Calculated properties

| formula | space group | method | remark | mixing energy relative to CdP2 and CdAs2 in the Pna21 structure [meV atom⁻¹] |
|---|---|---|---|---|
| Cd4As5P3 | P1, No. 1 | HSEsol | doubtful: it includes the strain energy of another functional's geometry | 20.64 |